Calculations on the reaction Ru(C2H4)F4* → RuF4* + C2H4* on Al/Ru-terminated RuAl(110) with rev-vdW-DF2 (remark: this method puts whole depositions too far uphill) yield an energy change of the surface reaction, each species adsorbed on its own of -0.56 eV.
With optB88-vdW//rev-vdW-DF2, we obtain for the surface step Al(acac)(CH3)2* → Al(acac)(CH3)* + CH3* over Ru(10-11) (acac: acetylacetonate) (remark: this method puts whole depositions too far uphill) an energy change of the surface reaction, each species adsorbed on its own of -0.57 eV.
Calculations on the reaction SbCl3(g) → SbCl2* + Cl* (dissociative adsorption; the two halves go to opposite ends of two neighbouring dimers) at whichever two nearby dimer atoms give the lowest path (bare Ge and bare Ge) on clean Ge(001)-2x1 (2.56 nm² surface cell) with rev-vdW-DF2//r²SCAN+rVV10 (remark: not checked against measurements) yield an energy of the product at the best site found, relative to the separated reactants of -2.05 eV.
With RPBE//rev-vdW-DF2, we obtain for Ir(CH2CHCH2)(CO)2(a) → Ir(CO)2(a) + CH2CHCH2(a) on the iridium (100) surface (remark: this method puts whole depositions too far uphill) an energy change of the surface reaction, each species adsorbed on its own of -0.48 eV.
With rev-vdW-DF2, we obtain for the decomposition step of surface-bound cyclic CH(O)CHCHCHCHCH to cyclic CCHCH(O)CHCHCH plus adsorbed H on W(110) (remark: not checked against measurements) an energy change of the surface reaction, each species adsorbed on its own of -0.52 eV.
Calculations on the etch step (*Si)2SiI2 + I(g) → (*Si)SiI3 + *Si• (I• breaking the Si-Si back bond; once the site has reacted with 1 HI) on Si(100)-(2×1) surface with every surface dimer terminated by one H per atom (1.18 nm² surface cell) with rev-vdW-DF2//r²SCAN+rVV10 (remark: not checked against measurements; its electronic state is in doubt; without the halogen atom's spin-orbit coupling) yield an energy of the product relative to the separated reactants of -0.79 eV.
Calculations on the reaction AlH(Me-amd)* → Al(Me-amd)* + H* on Al/Cu-terminated θ-CuAl2(101) (Me-amd: N,N'-dimethylacetamidinate) with rev-vdW-DF2 (remark: this method puts whole depositions too far uphill) yield an energy change of the surface reaction, each species adsorbed on its own of -0.17 eV.
With r²SCAN+rVV10//rev-vdW-DF2, we obtain for the reaction CCHCHC(O)CCHCHC* → CCHCHCCO* + CHCHC* on Pt(111) (remark: not checked against measurements) an energy change of the surface reaction, each species adsorbed on its own of -0.32 eV.
With r²SCAN+rVV10//rev-vdW-DF2, we obtain for the reaction CH3C(CH2)CH2* → tmm* + H* on Hf/N-terminated HfN(100) (tmm: trimethylenemethane) (remark: not checked against measurements) an energy change of the surface reaction, each species adsorbed on its own of -0.41 eV.
With RPBE//r²SCAN+rVV10, we obtain for the reaction SnH2* → Sn* + H2(g) (elimination from an adsorbed fragment; the group's H leaves with one of its own H atoms) bridging the two atoms of one dimer (Ge and Ge) on otherwise H-covered Si(001)-2×1, with its top layer of Ge (2.36 nm² cell) (remark: not checked against measurements) a reaction energy to the separated products of -0.20 eV.
With optB88-vdW//rev-vdW-DF2, we obtain for HCl_ads → Cl_ads + H_ads on Ni2Al3(10-11), Al-terminated (remark: not checked against measurements) an energy change of the surface reaction, each species adsorbed on its own of -2.33 eV.
With rev-vdW-DF2, we obtain for the reaction Rh(chd)* → Rh* + chd* on Rh(100) (chd: 1,3-cyclohexadiene) (remark: this method puts whole depositions too far uphill) an energy change of the surface reaction, each species adsorbed on its own of -0.10 eV.
Calculations on the reaction Cu(Cp)* + O* → Cu(cyclo[CCHCHCHCH])* + OH* on Cu(111) with RPBE//rev-vdW-DF2 (remark: this method puts whole depositions too far uphill; an adsorbate's ring lies on the surface, and has nearly left its metal) yield an energy change of the surface reaction, each species adsorbed on its own of 0.86 eV.
With r²SCAN+rVV10, we obtain for the reaction Si-O + H2S → Si-SH + H-O of one molecule with one Si-O bond in carbon-bridged OSG (SiCOH) with bridging CH2:O = 1:3 (model Si32C16O48H32) (attack on Si bonded to 4 O, cleaving one typical 1.63 Å bond to O that bridges 2 Si at 144°) (remark: this method missed its lab check on reaction energies; the glass is a bond-switching model) a product-state energy with the free molecule plus empty glass as the zero of energy (negative = more stable) of 1.96 eV.
With r²SCAN+rVV10, we obtain for the reaction Na-O + NH3 → Na-NH2 + H-O of one molecule with one Na-O bond in non-crystalline Na2Si2O5 (for one 2.27 Å bond chosen for a low-energy transition state, attacked Na bonded to 4 O, leaving O bonded to 1 Si and 3 Na at 88°, 120° and 139° to that bond) (remark: this method missed its lab check on reaction energies; a learned potential made the glass; other bonds change too; the search is unsure in glasses with a metal; includes a lasting rearrangement of the glass) a product-state energy with the free molecule plus empty glass as the zero of energy (negative = more stable) of 0.14 eV.
Calculations on the reaction Zn-O + HF → Zn-F + H-O of one molecule with one Zn-O bond in non-crystalline ZnSnO3 (at one representative 1.99 Å Zn–O bond, attacked Zn coordinated by 4 O, leaving O by 4 Zn at 90°, 109° and 113° to that bond) with r²SCAN on r²SCAN+rVV10 geometries (remark: the same calculation in r2SCAN+rVV10 missed its lab check on reaction energies; a learned potential made the glass; other bonds change too; the search is unsure in glasses with a metal; the molecule falls apart with no barrier) yield a product-state energy with the free molecule plus empty glass as the zero of energy (negative = more stable) of 0.14 eV.
Calculations on SiFI2* dissociation to SiFI* and I* on NiSi(010) with mixed Ni/Si termination (indexed with b < a < c) with optB88-vdW//rev-vdW-DF2 (remark: not checked against measurements) yield an energy change of the surface reaction, each species adsorbed on its own of -0.82 eV.
Calculations on the reaction H2O* + Cl* → HCl* + OH* on Si/Ti-terminated Ti5Si3(0001) with optB88-vdW//rev-vdW-DF2 (remark: not checked against measurements; the program warned about an electronic state) yield an energy change of the surface reaction, each species adsorbed on its own of 0.85 eV.
With rev-vdW-DF2 on r²SCAN+rVV10 geometries, we obtain for the reaction In-O + HBr → In-Br + H-O of one molecule with one In-O bond in non-crystalline InGaZnO4 (for cleavage of one typical In–O bond of length 2.08 Å, In center bound to 6 O, departing O bound to 2 Ga and 2 In, angles at O of 104°, 122° and 131° to the bond) (remark: the same calculation in r2SCAN+rVV10 missed its lab check on reaction energies; a learned potential made the glass; other bonds change too; the search is unsure in glasses with a metal; the molecule falls apart with no barrier; the attacked bond doesn't fully break) a product-state energy with the free molecule plus empty glass as the zero of energy (negative = more stable) of 1.68 eV.
With RPBE//rev-vdW-DF2, we obtain for cleavage of chlorine from surface-bound SiBrCl, with SiBr and Cl both staying adsorbed, on Mo5Si3(110) terminated by silicon (remark: not checked against measurements) an energy change of the surface reaction, each species adsorbed on its own of -0.25 eV.
With rev-vdW-DF2, we obtain for the reaction AlH(CH3)2* → Al(CH3)2* + H* on Al-terminated Al3Ti(110) precovered with 10.0 Cl per nm² (1.4 nm² cell) (remark: this method puts whole depositions too far uphill; the surface itself rearranges; an adsorbed state may be short-lived; the layer rearranges into a lower form than its reference; the layer has a lower arrangement that the search missed; may include a further rebuilding of the surface) an energy change of the surface reaction, each species adsorbed on its own of -0.52 eV.
Calculations on the reaction Si-CH3 + HBr → Si-Br + CH4 of one molecule with one Si-CH3 bond in carbon-doped oxide (SiCOH) with one CH3 per Si (amorphous Si22C22O33H66 model) (lowest among the bonds of this kind examined) with PBE0-D3(BJ) on r²SCAN+rVV10 geometries (remark: the same calculation in r2SCAN+rVV10 missed its lab check on reaction energies; the glass is a bond-switching model) yield a net reaction energy (zero at infinitely separated molecule and glass, byproduct evolved as free gas, exothermic negative) of -1.19 eV.
With PBE0-D3(BJ) on r²SCAN+rVV10 geometries, we obtain for the reaction B-N + HCl → B-Cl + H-N of one molecule with one B-N bond in sp²-hybridized amorphous BN (lowest among the bonds of this kind examined) (remark: the same calculation in r2SCAN+rVV10 missed its lab check on reaction energies; the glass is a bond-switching model) a product-state energy with the free molecule plus empty glass as the zero of energy (negative = more stable) of -2.64 eV.
With RPBE//r²SCAN+rVV10, we obtain for the etch step (*P)2(*PH)GaBr → the surface without it + GaBr(g) (GaBr leaving; once the site has reacted with 1 HBr) on bare GaP(110) (1.25 nm² cell) (remark: not checked against measurements; it's only for a move to another site) a ΔE_rxn (to adsorbed products) of 1.33 eV.
Calculations on the reaction O-H* + InMe3 → O-InMe2* + CH4 (first ligand exchange) on chlorinated α-Al2O3(0001) with 5.1 terminal Cl and 5.1 bridging OH per nm² (1.37 nm² supercell) with r²SCAN+rVV10 (remark: not checked against measurements) yield a reaction energy from separated reactants to separated products of -1.42 eV.
With optB88-vdW//rev-vdW-DF2, we obtain for the reaction CH3N(CH3)CH2CHN(CH3)CH3* → CH3N(CH3)CH2CH* + N(CH3)2* on Al-terminated NiAl(100) (remark: not checked against measurements) an energy change of the surface reaction, each species adsorbed on its own of -1.45 eV.
With RPBE//rev-vdW-DF2, we obtain for SiH2Cl2* → SiH2Cl* + Cl* on the Si-terminated NbSi2(10-12) surface with 3.9 N(CH3)2/nm² preadsorbed (surface cell area 1.53 nm²) (remark: not checked against measurements; an adsorbed state may be short-lived; it may split as it lands; the surface itself rearranges) an energy change of the surface reaction, each species adsorbed on its own of 0.36 eV.
Calculations on the reaction Ti(N(CH3)2)3(Cp)* → Ti(cyclo[CCHCHCHCH])(N(CH3)2)3* + H* on N/Ti-terminated TiN(100) with rev-vdW-DF2 (remark: this method puts whole depositions too far uphill) yield an energy change of the surface reaction, each species adsorbed on its own of -0.57 eV.
With r²SCAN+rVV10//rev-vdW-DF2, we obtain for the Langmuir–Hinshelwood step CH3OH* + Cl* → CH3O* + HCl* on the (321) surface of Mo precovered with 7.2 Cl per nm² (surface cell area 1.11 nm²) (remark: not checked against measurements) an energy change of the surface reaction, each species adsorbed on its own of 0.95 eV.
With HSE06-D3(BJ)//r²SCAN+rVV10, we obtain for the reaction O-W(NtBu)2(NMe2)* → O-WH(NtBu)2* + MeN=CH2 (β-hydride elimination; following O-H* + W(NtBu)2(NMe2)2 → O-W(NtBu)2(NMe2)* + HNMe2; the grafted W is bonded to one O of the surface) on hydroxylated α-cristobalite SiO2(101) (single silanols, 4.9 OH/nm²) (1.63 nm² supercell) (remark: not checked against measurements) a reaction energy to the separated products of 2.25 eV, a ΔE_rxn to the adsorbed products, prior to product desorption of 1.79 eV and a desorption energy of the gaseous byproduct of 0.46 eV.
Calculations on the reaction Si-O + H2 → Si-H + H-O of one molecule with one Si-O bond in borosilicate glass with four B to 15 Si (modelled as Si30B8O72) (lowest found in a search over such bonds) with r²SCAN on r²SCAN+rVV10 geometries (remark: the same calculation in r2SCAN+rVV10 missed its lab check on reaction energies; the glass is a bond-switching model) yield a product-state energy with the free molecule plus empty glass as the zero of energy (negative = more stable) of 0.59 eV.
With r²SCAN+rVV10, we obtain for the ligand transfer F* + TiCl4 → Cl* + TiFCl3, which hands Cl to a top Zr atom (originally bonded to 5 F and 3 O; already with 2 Cl in place of as many F) on fluorinated m-ZrO2(-111), F areal density 18.0 × 10¹⁴ cm⁻² (1.33 nm² surface cell) (remark: not checked against measurements; other bonds change too; the ligand ends on another atom; the starting surface has a lower form; the surface is metastable, as it has a lower form) a reaction energy from the separated reactants to the separated products of 0.25 eV.